Computed values

With RPBE//rev-vdW-DF2, we obtain for the reaction CH4* → CH3* + H* on Si-terminated PtSi(011) (axes b < a < c) precovered with 3.8 CH3 per nm² (supercell area of 1.58 nm²) (remark: not checked against measurements) a surface reaction energy ΔE, each adsorbate in its own cell of -0.80 eV.
Calculations on cleavage of hydrogen from surface-bound CH3C, with CH2C and H both staying adsorbed, on Ni2Al3(10-11) terminated by aluminum with rev-vdW-DF2 (remark: not checked against measurements) yield a surface reaction energy ΔE, each adsorbate in its own cell of 0.29 eV.
Calculations on the Al(CH3)3Cl* fragmentation step giving Al(CH3)2Cl* + CH3* on an Ni(111) slab with optB88-vdW//rev-vdW-DF2 (remark: this method puts whole depositions too far uphill; a bond is so stretched that an adsorbate may be little more than its pieces; a pose with a barely broken bond is lower) yield a surface reaction energy ΔE, each adsorbate in its own cell of -0.31 eV.
With r2SCAN on r2SCAN+rVV10 geometries, we obtain for the reaction Si-O + NH3 → Si-NH2 + H-O of one molecule with one Si-O bond in densified vitreous SiO2 (3 typical bonds, averaged) (remark: the same calculation in r2SCAN+rVV10 missed its lab check on reaction energies; the glass is a bond-switching model; at some sites the attacked bond doesn't fully break) a net reaction energy E_rxn (reference: molecule in vacuum and empty glass matrix, negative values favorable) of 1.62 eV.
Calculations on the reaction CHOH* → CH* + OH* on Hf/N-terminated HfN(100) with RPBE//rev-vdW-DF2 (remark: not checked against measurements) yield a surface reaction energy ΔE, each adsorbate in its own cell of -1.49 eV.
Calculations on the etch step (*As)2(*AsH)GaF → the surface without it + GaF(g) (GaF leaving; once the site has reacted with 1 HF) on adsorbate-free GaAs(110) (cell area 1.35 nm²) with rev-vdW-DF2//r2SCAN+rVV10 (remark: not checked against measurements; it's only for a move to another site) yield a ΔE (adsorbed products, before desorption) of 1.21 eV.
Calculations on the reaction Si2H6* → 2 SiH3* on Si-terminated MnP-type RhSi(011) (axes b < a < c) precovered with 4.4 PF3 per nm² (supercell area of 1.58 nm²) with optB88-vdW//rev-vdW-DF2 (remark: not checked against measurements; an adsorbed state may be short-lived) yield a surface reaction energy ΔE, each adsorbate in its own cell of -0.34 eV.
Calculations on the reaction Cu(P(CH3)3)(Cp)* → Cu(P(CH3)3)* + (Cp)* on Al/Cu-terminated θ-CuAl2(101) with RPBE//rev-vdW-DF2 (remark: this method puts whole depositions too far uphill; a bond is so stretched that an adsorbate may be little more than its pieces) yield a surface reaction energy ΔE, each adsorbate in its own cell of -0.85 eV.